First-principles data

Q: What does DFT-r2SCAN give for tetragonal KMn₅Ge₃ (potassium manganese germanide) in P4/mmm?
A: The magnetic moment per atom is 1.28 Bohr magnetons per atom.

Task: estimate the DFT-r2SCAN result for LaYSiO4Te in Pbcm.
Answer: magnetic moment per atom 0.00 Bohr magnetons per atom

Q: What does r2SCAN+rVV10 give for orthorhombic SrCaHf₂O₆ (strontium calcium hafnium oxide) in Pmn2₁?
A: The magnetic moment per atom is 0.00 Bohr magnetons per atom.

Task: estimate the DFT-r2SCAN result for tetragonal Mg₂NiO₄ (magnesium nickel oxide) in P4₁22.
Answer: magnetic moment per atom 0.00 Bohr magnetons per atom

Q: What does r2SCAN+rVV10 give for monoclinic ScGaO₃ (scandium gallium oxide) in C2/m?
A: The magnetic moment per atom is 0.00 Bohr magnetons per atom.

Task: estimate the DFT-r2SCAN result for cubic Tm₃Ni₆Cu₂ intermetallic in Im3̄m (remark: 4f moments left out).
Answer: magnetic moment per atom 0.00 Bohr magnetons per atom

Q: What does DFT-HSE06 give for CsAs3O6 in P21?
A: The magnetic moment per atom is 0.00 Bohr magnetons per atom.

Task: estimate the r2SCAN+rVV10 result for monoclinic Ba₇Hf₄O₁₃(O₂)₂ in P2₁/c.
Answer: magnetic moment per atom 0.00 Bohr magnetons per atom

Q: What does DFT-r2SCAN give for tetragonal Mo₂Si (molybdenum silicide) in I4/mcm?
A: The magnetic moment per atom is 0.00 Bohr magnetons per atom.

Task: estimate the DFT-r2SCAN result for monoclinic RbCuPdSe₅ (rubidium copper palladium selenide) in P2₁/m.
Answer: magnetic moment per atom 0.00 Bohr magnetons per atom

Q: What does r2SCAN+U give for tetragonal Ni₁₅O₁₆ (nickel oxide) in I4/mmm?
A: The magnetic moment per atom is 0.00 Bohr magnetons per atom.

Task: estimate the r2SCAN+rVV10 result for rhombohedral GaMoTe₂Se in R3m.
Answer: magnetic moment per atom 0.00 Bohr magnetons per atom

Task: estimate the DFT-r2SCAN result for orthorhombic CaCo₃O₆ (calcium cobalt oxide) in Cmcm (remark: the magnetic order is undecided).
Answer: magnetic moment per atom 0.00 Bohr magnetons per atom

Q: What does r2SCAN+rVV10 give for triclinic TcSbAs₂₃Te₂₃Se₂₄ in P1?
A: The magnetic moment per atom is 0.00 Bohr magnetons per atom.

Q: What does r2SCAN+rVV10 give for trigonal Cd₂Al₄Cr₃Te₁₂ (cadmium aluminum chromium telluride) in P3̄m1 (remark: the magnetic order is undecided)?
A: The magnetic moment per atom is 0.47 Bohr magnetons per atom.

Task: estimate the DFT-r2SCAN result for Na3SrNb4O12 in Im-3.
Answer: magnetic moment per atom 0.00 Bohr magnetons per atom

Task: estimate the DFT-r2SCAN result for hexagonal CdZn intermetallic in P6̄m2.
Answer: magnetic moment per atom 0.00 Bohr magnetons per atom

Q: What does DFT-r2SCAN give for trigonal potassium aluminium tungstate in P3̄m1?
A: The magnetic moment per atom is 0.00 Bohr magnetons per atom.

Q: What does DFT-r2SCAN give for orthorhombic Tc₅CoGe₂ (technetium cobalt germanide) in Amm2?
A: The magnetic moment per atom is 0.00 Bohr magnetons per atom.

Q: What does DFT-r2SCAN give for tetragonal HfTiCN in P4/nmm?
A: The magnetic moment per atom is 0.00 Bohr magnetons per atom.

Task: estimate the r2SCAN+rVV10 result for hexagonal Co₄Zn₃Ga₇ intermetallic in P6₃/mmc (remark: the magnetic order is undecided).
Answer: magnetic moment per atom 0.00 Bohr magnetons per atom

Task: estimate the r2SCAN+rVV10 result for tetragonal KGd₃O₄Br₂ in P4/mmm (remark: the magnetic order is undecided).
Answer: magnetic moment per atom 0.70 Bohr magnetons per atom

Task: estimate the DFT-r2SCAN result for AcAg35 in P-6m2.
Answer: magnetic moment per atom 0.00 Bohr magnetons per atom

Q: What does DFT-r2SCAN give for cubic Cd₄Zn₁₂Se₁₅ (cadmium zinc selenide) in I4̄3m?
A: The magnetic moment per atom is 0.00 Bohr magnetons per atom.